Computed values

According to DFT (r2SCAN), BaMgAgGa2 (Imm2) has an absorption of a small sphere in water (400 to 700 nm) of 16 μm²/μm³ and an absorption of a small sphere in water (700 to 1350 nm) of 6.2 μm²/μm³.
According to DFT (r2SCAN), MgLaBa2 (No. 99) has an absorption of a small sphere in water (400 to 700 nm) of 35 μm²/μm³ and an absorption of a small sphere in water (700 to 1350 nm) of 6.6 μm²/μm³.